{"compound": "HfZrCN", "space_group": "P3m1, trigonal", "method": "HSE06 hybrid DFT", "computed VBM–CBM gap [eV]": 0.00}
{"compound": "ScAgZn2", "space_group": "F-43m, cubic", "method": "DFT-LDA", "computed VBM–CBM gap [eV]": 0.00}
{"compound": "gallium(III) telluride (Ga2Te3)", "space_group": "Cc, monoclinic", "method": "HSE06 hybrid DFT", "computed VBM–CBM gap [eV]": 1.38, "experiment": "Ga2Te3 (sphalerite type, F-43m): band gap 1.1 eV"}
{"compound": "La5NS4", "space_group": "R-3m, rhombohedral", "method": "HISS", "computed VBM–CBM gap [eV]": 0.00}
{"compound": "BaLaTe2", "space_group": "R-3m", "system": "(11-20) surface, 11.6 Å film", "method": "HSE06 hybrid DFT", "computed VBM–CBM gap [eV]": 0.00}
{"compound": "SrRuSi3", "space_group": "I4mm, tetragonal", "system": "(1 0 0) face, slab thickness = 6.3 Å", "method": "HSE06 hybrid DFT", "computed VBM–CBM gap [eV]": 0.00}
{"compound": "TlHfSe2Cl", "space_group": "P21/m", "system": "(100) surface, 8.2 Å film", "method": "HSE12", "computed VBM–CBM gap [eV]": 2.66}
{"compound": "CaMn2C2", "space_group": "Fddd, orthorhombic", "method": "r2SCAN meta-GGA", "computed VBM–CBM gap [eV]": 0.00}
{"compound": "Ta3Nb4Co6", "space_group": "R-3m, rhombohedral", "system": "(10-11) face, slab thickness = 12.6 Å", "method": "r2SCAN meta-GGA", "computed VBM–CBM gap [eV]": 0.00}
{"compound": "Ti3RuZn2", "space_group": "P4/mmm, tetragonal", "system": "(1 0 1) face, slab thickness = 8.8 Å", "method": "HISS", "computed VBM–CBM gap [eV]": 0.00}
{"compound": "TaRh", "space_group": "Pmma", "system": "(100) surface, 6.8 Å film", "method": "PBEsol+SOC", "computed VBM–CBM gap [eV]": 0.00, "experiment": "bulk TaRh (phase not stated): band gap 0 eV (a metal, no gap)"}
{"compound": "TaAgS2", "space_group": "P63/mmc", "system": "(10-10) surface, 14.2 Å film", "method": "r2SCAN+D3(BJ)-ATM", "computed VBM–CBM gap [eV]": 0.00}
{"compound": "Rb2CdF4", "space_group": "I4/mmm, tetragonal", "system": "(0 0 1) face, slab thickness = 20.7 Å", "method": "sX-LDA", "computed VBM–CBM gap [eV]": 6.02}
{"compound": "Nb3WMo2", "space_group": "Cmmm, orthorhombic", "system": "(1 0 0) face, slab thickness = 4.5 Å", "method": "r2SCAN meta-GGA", "computed VBM–CBM gap [eV]": 0.00}
{"compound": "ZrTi2Nb6", "space_group": "C2/m, monoclinic", "method": "HSE12s+SOC", "computed VBM–CBM gap [eV]": 0.00}
{"compound": "LiAlSiGeO6", "space_group": "P2, monoclinic", "method": "DFT-LDA", "computed VBM–CBM gap [eV]": 4.21}
{"compound": "Co6Fe3Al2In", "space_group": "Immm", "method": "vdW-DF-cx", "computed VBM–CBM gap [eV]": 0.00}
{"compound": "SrHOBr", "space_group": "P63mc, hexagonal", "method": "r2SCAN meta-GGA", "computed VBM–CBM gap [eV]": 5.12}
{"compound": "LaYNiCu", "space_group": "Amm2, orthorhombic", "method": "DFT-LDA", "computed VBM–CBM gap [eV]": 0.00}
{"compound": "Ta2WCu", "system": "film, in (110) orientation,, with a thickness of about 9 Å", "method": "HSE06 hybrid DFT", "computed VBM–CBM gap [eV]": 0.00}
{"compound": "Nb2WGe6", "space_group": "C222, orthorhombic", "method": "HSE06 hybrid DFT", "computed VBM–CBM gap [eV]": 0.00}
{"compound": "Cs2RhF4Cl2", "space_group": "I4/mmm, tetragonal", "system": "(1 0 0) face, slab thickness = 3.5 Å", "method": "HSE03", "computed VBM–CBM gap [eV]": 1.96}
{"compound": "La2InGa", "space_group": "Fm-3m", "system": "(110) surface, 16.2 Å film", "method": "rev-vdW-DF2", "computed VBM–CBM gap [eV]": 0.00}
{"compound": "ZrNb5Ir2", "space_group": "P-4m2", "method": "AM05", "computed VBM–CBM gap [eV]": 0.00}
{"compound": "SrIr2Si2", "system": "(100) film, about 8 Å thick (on the ordered crystal's own axes), with Co for the outermost Ir", "method": "HSE06 hybrid DFT", "computed VBM–CBM gap [eV]": 0.00}
{"compound": "strontium selenate (SrSeO4)", "space_group": "I41/a, tetragonal", "system": "(0 0 1) face, slab thickness = 6.1 Å", "method": "HSE06 hybrid DFT", "computed VBM–CBM gap [eV]": 5.83}
{"compound": "Sc4NbCo5", "space_group": "P4/mmm", "system": "(101) surface, 12.1 Å film", "method": "HSE06 hybrid DFT", "computed VBM–CBM gap [eV]": 0.00}
{"compound": "Sc4FeZn3", "space_group": "P4/mmm, tetragonal", "system": "(1 1 0) face, slab thickness = 11.3 Å", "method": "HSE06 hybrid DFT", "computed VBM–CBM gap [eV]": 0.00}
{"compound": "Pb2CdSe3", "space_group": "P-3m1, trigonal", "system": "(10-10) face, slab thickness = 14.6 Å", "method": "HSE06 hybrid DFT", "computed VBM–CBM gap [eV]": 1.45}
{"compound": "RhAu2Zn3", "space_group": "P4/mmm, tetragonal", "method": "GAM", "computed VBM–CBM gap [eV]": 0.00}
{"compound": "Cs2SiF2Br2Cl2", "space_group": "Fmmm", "method": "DD-RSH-CAM", "computed VBM–CBM gap [eV]": 7.42}
{"compound": "Cs3PS3", "space_group": "R3m, rhombohedral", "method": "HSE06 hybrid DFT", "computed VBM–CBM gap [eV]": 3.31}